Calculations on H2O adsorbed on a full inhibitor layer of ethanol (bound by EtOH + OH* → C2H5O* + H2O; 5.4 per nm²) on amorphous Al2O3 with 7.2×10¹⁴ OH/cm² (surface cell area 1.11 nm²) with transition-state theory on optB88-vdW//r2SCAN+rVV10 (remark: r2SCAN+rVV10 missed its lab check on layers' densities and losses; one patch of a glass that a learned potential made; the reference surface relaxed to a lower form; the slab has a lower form) yield an Arrhenius activation energy of molecular desorption at 250 °C of 0.73 eV, a lg(k_des/s⁻¹), molecular desorption, T = 150 °C of 7.4, a lg(k_des/s⁻¹), molecular desorption, T = 250 °C of 9.1, a lg(k_des/s⁻¹), molecular desorption, T = 350 °C of 10.2 and a lg(k_des/s⁻¹), molecular desorption, T = 450 °C of 11.0.
Calculations on tetrakis(tert-butoxo)hafnium adsorbed on a full inhibitor layer of trimethoxy(propyl)silane (bound by Si(nPr)(OMe)3 → SiC5H13O2* + CH2O* + ½ H2; 2.0 per nm²), less one molecule per cell, on clean W(110) (surface cell area 1.48 nm²) with transition-state theory on optB88-vdW//r2SCAN+rVV10 (remark: not checked against measurements; the reference layer relaxed to a lower form; with estimated vibrations) yield an Arrhenius activation energy of molecular desorption at 250 °C of 1.49 eV, a lg(k_des/s⁻¹), molecular desorption, T = 150 °C of 3.0, a lg(k_des/s⁻¹), molecular desorption, T = 250 °C of 6.4 and a lg(k_des/s⁻¹), molecular desorption, T = 350 °C of 8.7.
With transition-state theory on rev-vdW-DF2//r2SCAN+rVV10, we obtain for (dimethylamino)trimethylsilane adsorbed on aminated m-HfO2(001) (3.8 μ-NH2 and 3.8 μ-OH per nm²) (surface cell area 1.06 nm²) (remark: not checked against measurements; the slab has a lower form) an Arrhenius activation energy of molecular desorption at 250 °C of 0.49 eV, a lg(k_des/s⁻¹), molecular desorption, T = 150 °C of 11.5 and a lg(k_des/s⁻¹), molecular desorption, T = 250 °C of 12.7.
With transition-state theory on rev-vdW-DF2//r2SCAN+rVV10, we obtain for TiCl4 adsorbed on a full inhibitor layer of butanethiol (bound by BuSH + OH* → C4H9S* + H2O; 2.7 per nm²) on amorphous TiO2 with 4.1 OH per nm² (1.46 nm² cell) (remark: not checked against measurements; one patch of a glass that a learned potential made; with estimated vibrations) an Arrhenius activation energy of molecular desorption at 250 °C of 1.32 eV, a lg(k_des/s⁻¹), molecular desorption, T = 150 °C of 1.4, a lg(k_des/s⁻¹), molecular desorption, T = 250 °C of 4.5 and a lg(k_des/s⁻¹), molecular desorption, T = 350 °C of 6.5.
Calculations on bis(ethylcyclopentadienyl)ruthenium adsorbed on a full inhibitor layer of methanesulfonic acid (bound by MeSO3H + NH2* → CH3SO3* + NH3; 3.4 per nm²), less one molecule per cell, on amorphous Si3N4 surface with 4.3 NH2 nm⁻² and 4.3 NH nm⁻² (surface cell area 1.16 nm²) with transition-state theory on rev-vdW-DF2//r2SCAN+rVV10 (remark: not checked against measurements; one patch of a glass that a learned potential made; the slab has a lower form; with estimated vibrations) yield an Arrhenius activation energy of molecular desorption at 250 °C of 0.67 eV, a lg(k_des/s⁻¹), molecular desorption, T = 150 °C of 10.2, a lg(k_des/s⁻¹), molecular desorption, T = 250 °C of 11.8 and a lg(k_des/s⁻¹), molecular desorption, T = 350 °C of 12.8.
Calculations on SiH2I2 adsorbed on bare TiN(100) surface (surface cell area 1.16 nm²) with transition-state theory on r2SCAN+rVV10 (remark: not checked against measurements) yield an Arrhenius activation energy of molecular desorption at 250 °C of 2.49 eV, a base-10 logarithm of the Arrhenius A factor for non-dissociative desorption in s⁻¹ at 250 °C of 16.5, a lg(k_des/s⁻¹), molecular desorption, T = 150 °C of -13.1, a lg(k_des/s⁻¹), molecular desorption, T = 250 °C of -7.4, a lg(k_des/s⁻¹), molecular desorption, T = 350 °C of -3.6 and a lg(k_des/s⁻¹), molecular desorption, T = 450 °C of -0.8.
With transition-state theory on rev-vdW-DF2//r2SCAN+rVV10, we obtain for tricarbonyl(trimethylenemethane)ruthenium adsorbed on a full inhibitor layer of iodoethane (bound by EtI → C2H5* + I*; 2.7 per nm²), less one molecule per cell, on clean Cu(111) (surface cell area 1.48 nm²) (remark: not checked against measurements; with estimated vibrations) an Arrhenius activation energy of molecular desorption at 250 °C of 0.51 eV, a lg(k_des/s⁻¹), molecular desorption, T = 150 °C of 11.5 and a lg(k_des/s⁻¹), molecular desorption, T = 250 °C of 12.6.
Calculations on (benzene)(1,3-cyclohexadiene)ruthenium adsorbed on a full inhibitor layer of acetic acid (bound by AcOH + OH* → C2H3O2* + H2O; 3.4 per nm²), less one molecule per cell, on amorphous SiO2 with 4.1×10¹⁴ OH/cm² (surface cell area 1.45 nm²) with transition-state theory on r2SCAN+rVV10 (remark: not checked against measurements; one patch of a glass that a learned potential made; the slab has a lower form; with estimated vibrations) yield an Arrhenius activation energy of molecular desorption at 250 °C of 0.63 eV, a base-10 logarithm of the Arrhenius A factor for non-dissociative desorption in s⁻¹ at 250 °C of 17.9, a lg(k_des/s⁻¹), molecular desorption, T = 150 °C of 10.4, a lg(k_des/s⁻¹), molecular desorption, T = 250 °C of 11.8 and a lg(k_des/s⁻¹), molecular desorption, T = 350 °C of 12.8.
Calculations on tetrakis(dimethylamido)hafnium adsorbed on a full inhibitor layer of methanesulfonic acid (bound by MeSO3H → CH3SO3* + ½ H2; 5.7 per nm²), less one molecule per cell, on clean Ru(0001) (surface cell area 1.57 nm²) with transition-state theory on rev-vdW-DF2//r2SCAN+rVV10 (remark: not checked against measurements; the inhibitors move aside, over an unknown barrier; with estimated vibrations) yield an Arrhenius activation energy of molecular desorption at 250 °C of 1.22 eV, a lg(k_des/s⁻¹), molecular desorption, T = 150 °C of 9.0 and a lg(k_des/s⁻¹), molecular desorption, T = 250 °C of 11.8.
Calculations on trimethylgallium adsorbed on a full inhibitor layer of (dimethylamino)trimethylsilane (bound by SiMe3(NMe2) → SiC5H14N* + ½ H2; 2.0 per nm²) on clean Mo(110) (surface cell area 1.54 nm²) with transition-state theory on optB88-vdW//r2SCAN+rVV10 (remark: not checked against measurements; it binds more strongly between the inhibitors; rates may be too high at low temperature; with estimated vibrations) yield an Arrhenius activation energy of molecular desorption at 250 °C of 0.40 eV, a lg(k_des/s⁻¹), molecular desorption, T = 150 °C of 11.3, a lg(k_des/s⁻¹), molecular desorption, T = 250 °C of 12.2 and a lg(k_des/s⁻¹), molecular desorption, T = 350 °C of 12.8.
With transition-state theory on r2SCAN+rVV10, we obtain for (dimethylamino)trimethylsilane adsorbed on AlN(0001) with 3/4 ML NH2 and 1/4 ML NH3 on the top-layer Al atoms (surface cell area 1.00 nm²) (remark: not checked against measurements; the polar slab has an unscreened field) an Arrhenius activation energy of molecular desorption at 250 °C of 0.51 eV, a base-10 logarithm of the Arrhenius A factor for non-dissociative desorption in s⁻¹ at 250 °C of 17.4, a lg(k_des/s⁻¹), molecular desorption, T = 150 °C of 11.2 and a lg(k_des/s⁻¹), molecular desorption, T = 250 °C of 12.4.
Calculations on bis(ethylcyclopentadienyl)ruthenium adsorbed on amorphous Ta2O5 with 4.7×10¹⁴ OH/cm² (surface cell area 1.27 nm²) with transition-state theory on optB88-vdW//r2SCAN+rVV10 (remark: not checked against measurements; one patch of a glass that a learned potential made; the slab has a lower form) yield an Arrhenius activation energy of molecular desorption at 250 °C of 1.43 eV, a lg(k_des/s⁻¹), molecular desorption, T = 150 °C of 0.7, a lg(k_des/s⁻¹), molecular desorption, T = 250 °C of 4.0, a lg(k_des/s⁻¹), molecular desorption, T = 350 °C of 6.2 and a lg(k_des/s⁻¹), molecular desorption, T = 450 °C of 7.8.
With transition-state theory on rev-vdW-DF2//r2SCAN+rVV10, we obtain for tetrakis(dimethylamido)hafnium adsorbed on a full inhibitor layer of 3-hexyne (bound by hexyne → C6H9* + ½ H2; 3.0 per nm²), less one molecule per cell, on clean Pt(111) (surface cell area 1.67 nm²) (remark: not checked against measurements; with estimated vibrations) an Arrhenius activation energy of molecular desorption at 250 °C of 0.78 eV, a lg(k_des/s⁻¹), molecular desorption, T = 150 °C of 9.7, a lg(k_des/s⁻¹), molecular desorption, T = 250 °C of 11.5 and a lg(k_des/s⁻¹), molecular desorption, T = 350 °C of 12.7.